Calculated properties

## wurtzite GaN, point defect Li_Ga, charge +1, spin 3/2, about Cs symmetry, nucleus: Ga with 4 N at 1.93 to 1.95 Å, 1.95 Å from the atom with the most spin, mean of 2 alike
PBEsol on HSE06 geometries results
remark: a lower, rearranged state exists; the ground state is unsure; the isotropic part lacks core polarization
⁶⁹Ga isotropic hyperfine coupling: -25.6 MHz
axial hyperfine coupling constant b of ⁶⁹Ga (with A∥ = a + 2b): 0.83 MHz